Computed values

[HSE06] TiTa2WN4 (P3m1): heat of formation = -1.1 eV/atom
[r2SCAN+SOC] CHfNZr (I-4m2): heat of formation = -1.6 eV/atom
[HSE06] Rb2NaKH4 (Cmmm): heat of formation = -0.1 eV/atom
[r2SCAN+D3(BJ)+SOC] ordered NaGaSe0.5Te1.5 (C2): heat of formation = -0.8 eV/atom
[PBEsol] ordered Ga2Se2.5S0.5 (Cm): heat of formation = -0.6 eV/atom
[r2SCAN] ordered PdTeSe0.5S0.5 (Pm): heat of formation = -0.3 eV/atom
[r2SCAN+SOC] HfInNb (I4mm): heat of formation = -0.1 eV/atom
[LDA] NaRbS (P42/mmc) (remark: doubtful: it includes the strain energy of another functional's geometry): heat of formation = -1.0 eV/atom